{"formula": "short-circuited capacitor of tetragonal P4mm PbZr₀.₅Ti₀.₅O₃(001) with TiC(001) electrodes", "case": "16 cation planes thick, ending in (Zr,Ti)O2 below and PbO above, ordered alloy, rock-salt TiC strained to fit the film, abrupt single-domain model, polarized toward the top interface, at the interface that the polarization points away from", "xc": "r2SCAN+rVV10", "remark": "not checked against measurements; the electrode is strained by up to 7.7%", "areal density of O(film)–Ti(electrode) contacts [per nm²]": 12.6, "shortest distance from a film oxygen atom to an electrode titanium atom [Å]": 2.00, "average O(film)–Ti(electrode) contact distance [Å]": 2.01, "areal density of Zr(film)–C(electrode) contacts [per nm²]": 3.1, "shortest distance from a film zirconium atom to an electrode carbon atom [Å]": 2.47, "average Zr(film)–C(electrode) contact distance [Å]": 2.47}